Computed values

Task: estimate the r²SCAN+rVV10 result for a free-standing (101) film of 6 cation layers cut from polar orthorhombic (Pca21) HfO2 (polar axis c, 1×2 cell, with 1 × (O²⁻ added on the positive face and O²⁻ taken off on the negative face) per 73 Å² cell) (remark: not checked against measurements).
Answer: surface stress along the cell's 5.01 Å edge (positive if tensile) -1.92 N/m, surface stress perpendicular to the cell's 5.01 Å edge (positive if tensile) 4.88 N/m and magnitude of the shear surface stress along the cell's 5.01 Å edge 0.23 N/m